Q: What does AM05 give for a neutral F interstitial in NaCaYF6 [P3] (27-atom cell)?
A: The total spin moment per cell is 1 Bohr magnetons and the largest local spin magnetic moment μ_spin is 0.548 Bohr magnetons.

Q: What does r2SCAN give for ZrTi3Ni4Ge4 [No. 215]?
A: The formation enthalpy is -0.8 eV atom⁻¹.

Q: What does TASK give for the HfTaN(100) surface [No. 129] (8.2 Å thick film)?
A: The work function φ is 2.8 eV.

Task: estimate the r2SCAN result for a neutral Rh interstitial in Na2LiRhCl6 [R3] (30-atom cell).
Answer: largest displacement of a host atom 0.573 angstrom

Q: What does PBEsol give for ZrW2 [No. 194]?
A: The density of states N(E) averaged over approximately EF ± 0.4 eV is 0.595 states/eV per atom, the Hill shear modulus is 84.90 GPa, the Young's modulus (Voigt–Reuss–Hill average) is 226.3 GPa, the C11 is 358.7 GPa, the C12 is 161.6 GPa and the C13 is 160.4 GPa.

Q: What does r²SCAN+D3(BJ) give for Hf4Ni4Bi3Sb [Fmm2]?
A: The formation enthalpy is -0.4 eV atom⁻¹.

Q: What does r2SCAN give for a neutral vacant nitrogen site (VN) (next to 1 Hf and 5 Ti) in HfTi4C2N3 [No. 12] (periodic cell with 30 atoms)?
A: The avg. 1NN radial relaxation around the defect (+ outward, − inward) is 0.093 angstrom and the largest displacement of a host atom is 0.135 angstrom.

Q: What does HSE06 give for a thin film exposing the (010) face of TlCdSb (around 10 Å in thickness) (remark: doubtful: this k-mesh is coarse for a metal)?
A: The E_vac − E_CBM is 3.7 eV.

Q: What does HISS give for the (11-20) surface of MgZn2O3 [P-3m1] (6.0 Å film)?
A: The ionization energy is 6.3 eV.

Q: What does PBEsol give for the SrLa3Zn2(101) surface [No. 123] (14.5 Å thick film)?
A: The surface formation energy is 0.9 J/m^2.

Q: What does LDA give for the Ag7Al(100) surface [No. 139] (10.1 Å thick film) (remark: doubtful: it includes the strain energy of another functional's geometry)?
A: The surface formation energy is 1.5 J/m^2.

Q: What does PBEsol+DMFT give for Mn3Co2Ge3 [No. 193]?
A: The calculated band-gap energy is 0.0 eV.

Q: What does HSE06+BSE give for LaAlTaNbO8 [P2] (remark: doubtful)?
A: The lowest direct exciton binding energy is 0.882 eV, the photon energy of the first optically allowed exciton resonance is 4.486 eV and the refractive index at λ = 589 nm from the Bethe–Salpeter equation is 2.228.

Q: What does PBEsol give for the Ti2VGe2(100) surface [No. 127] (13.1 Å thick film)?
A: The work function φ is 4.1 eV.

Task: estimate the HISS result for Ti9FeAu17 [No. 107].
Answer: density of states N(E) averaged over approximately EF ± 0.4 eV 0.247 states/eV per atom

Q: What does EAM (force field) give for Mg2CuAl [No. 194] (remark: without LO-TO splitting)?
A: The highest optical phonon frequency at Γ is 306 1/cm.

Q: What does HSE06 give for Ge substituting for Sn in Y6NiSn2 [P-62m] (1 in 6)?
A: The ΔE_sub is 0.1 eV.

Q: What does LDA give for the (001) surface of CdAs2 [P41212] (15.4 Å film)?
A: The E_vac − E_CBM is 3.8 eV.

Task: estimate the HSE06 result for the BaNiSnGe2(100) surface [No. 107] (9.1 Å thick film).
Answer: calculated band-gap energy 0.0 eV

Task: estimate the LDA result for an isolated sheet of InSiTe3 [No. 162] (1 ML).
Answer: ionization energy 5.4 eV

Q: What does r2SCAN give for tellurium incorporated on the selenium sublattice (TeSe) in a sheet of Th2S2SeH2 (on 1 of 4 sublattice sites)?
A: The lattice parameter a is 4.048 angstrom, the thickness between the outermost atoms is 7.397 angstrom, the average nearest-neighbor distance at the 12-coordinate dopant site is 3.143 angstrom and the change in the in-plane area per atom is 0.747 %.

Task: estimate the r²SCAN+SOC result for selenium incorporated on the carbon sublattice (SeC) (next to 3 Hf and 3 Ti) in TiHf2C2N [No. 156] (on 1 of 8 sublattice sites) (remark: doubtful: it includes the strain energy of another functional's geometry).
Answer: ΔE_sub 1.8 eV

Q: What does MS1 give for a neutral Te vacancy (site 1 of 3) in W2Mo2S5Te3 [P3m1] (48-atom cell, from the pure elements) (remark: doubtful: it includes the strain energy of another functional's geometry)?
A: The ΔEf is 1.9 eV.

Q: What does HISS give for La9Co2Sn3 [No. 164]?
A: The density of states N(E) averaged over approximately EF ± 0.4 eV is 0.667 states/eV per atom.